[PBEsol+DMFT] orthorhombic Fe3Co3Ni2 in No. 69: largest lasting magnetic moment of any d shell in the paramagnetic regime = 1.982 μ_B, highest instantaneous on-site magnetic moment of the d electrons = 2.450 μ_B
[PBEsol+DMFT] hexagonal V3ZnN2 in No. 194: largest lasting magnetic moment of any d shell in the paramagnetic regime = 0.325 μ_B, highest instantaneous on-site magnetic moment of the d electrons = 1.859 μ_B, mass enhancement m*/m = 1.382
[PBEsol+DMFT] rhombohedral Fe3Sn2 in No. 166, pressure: 1.5 GPa: largest lasting magnetic moment of any d shell in the paramagnetic regime = 1.442 μ_B, highest instantaneous on-site magnetic moment of the d electrons = 2.146 μ_B, mass enhancement m*/m = 3.481
[PBEsol+DMFT] hexagonal V2MoS6 in No. 187: largest lasting magnetic moment of any d shell in the paramagnetic regime = 0.474 μ_B, highest instantaneous on-site magnetic moment of the d electrons = 1.797 μ_B, mass enhancement m*/m = 1.488
[PBEsol+DMFT] copper(II) aluminate spinel, under uniaxial strain of +1% in the [111] direction: largest lasting magnetic moment of any d shell in the paramagnetic regime = 0.946 μ_B, highest instantaneous on-site magnetic moment of the d electrons = 0.975 μ_B
[PBEsol+DMFT] LiNbO3-type magnesium metatitanate in No. 161: largest lasting magnetic moment of any d shell in the paramagnetic regime = 0.000 μ_B, highest instantaneous on-site magnetic moment of the d electrons = 1.173 μ_B
[PBEsol+DMFT] Rh6FeIr in P-3m1: largest lasting magnetic moment of any d shell in the paramagnetic regime = 2.782 μ_B, highest instantaneous on-site magnetic moment of the d electrons = 2.975 μ_B
[PBEsol+DMFT] orthorhombic W2MoCo3 in No. 25, pressure: 1.5 GPa: largest lasting magnetic moment of any d shell in the paramagnetic regime = 0.351 μ_B, highest instantaneous on-site magnetic moment of the d electrons = 1.749 μ_B, mass enhancement m*/m = 1.429
[PBEsol+DMFT] monoclinic CoAuInSb in No. 6, Pm ordering, 50% unlike pairs: largest lasting magnetic moment of any d shell in the paramagnetic regime = 0.256 μ_B, highest instantaneous on-site magnetic moment of the d electrons = 1.408 μ_B, mass enhancement m*/m = 1.396
[PBEsol+DMFT] LaRuSnSi in P21/m, on the lattice of LaRuGeSi: largest lasting magnetic moment of any d shell in the paramagnetic regime = 0.049 μ_B, highest instantaneous on-site magnetic moment of the d electrons = 1.424 μ_B, mass enhancement m*/m = 1.048
[PBEsol+DMFT] SrMo2O4 in Imma: largest lasting magnetic moment of any d shell in the paramagnetic regime = 1.660 μ_B, highest instantaneous on-site magnetic moment of the d electrons = 2.182 μ_B
[PBEsol+DMFT] NbTiN in P4/nmm: largest lasting magnetic moment of any d shell in the paramagnetic regime = 0.094 μ_B, highest instantaneous on-site magnetic moment of the d electrons = 1.638 μ_B, mass enhancement m*/m = 1.156